monoclinic ZrO2 [P21/c], substitutional Nb impurity at the Zr site next to an interstitial H atom, charge -1, spin 1/2, about C1 symmetry, nucleus: Zr with 7 O at 2.07 to 2.27 Å, 3.53 Å from the atom with the most spin by HSE (remark: not checked against measurements) → e²qQ/h (⁹¹Zr) -18.8 MHz, EFG asymmetry parameter η 0.24